r²SCAN gives monoclinic NiPt2CoSi4 (No. 6) (fixed CoPt2NiGe4 cell) a calculated band gap of 0.00 eV.